Compound & System & Method & Remark & Result \\
\hline
Si(111) with a monolayer of H (one on each outermost Si atom) & etch step (*Si)3SiH + I(g) → (*Si)3Si• + HI(g) (I• taking H), cell area 1.15 nm² & transition-state theory on HSE06-D3(BJ)//r²SCAN+rVV10 with a CCSD(T) cluster correction & this method missed its lab check on barriers; semilocal DFT tends to lower or remove radicals' barriers; the products lie above the transition state; the saddle may be that of another motion & decadic logarithm of the barrier-crossing rate constant in s⁻¹ from the adsorbed state at 25 °C 9.4; decadic logarithm of the barrier-crossing rate constant in s⁻¹ from the adsorbed state at 250 °C 11.5 \\
hydroxylated (101) surface of α-cristobalite SiO₂, 4.9 OH nm⁻², all single silanols & reaction O-GaMe2* + H2O + H2O → O-GaMe(OH)* + CH4 + H2O (co-reactant's ligand exchange; following O-H* + GaMe3 → O-GaMe2* + CH4; the grafted Ga is bonded to one O and one OH of the surface), 1.63 nm² supercell & transition-state theory on ωB97M-V//r²SCAN+rVV10 with a CCSD(T) cluster correction & r2SCAN+rVV10 missed its lab check on barriers & log k (base 10, s⁻¹) referenced to the adsorbed state, T = 100 °C -4.5; log k (base 10, s⁻¹) referenced to the adsorbed state, T = 200 °C -0.9; log k (base 10, s⁻¹) referenced to the adsorbed state, T = 300 °C 1.5; log k (base 10, s⁻¹) referenced to the adsorbed state, T = 400 °C 3.1 \\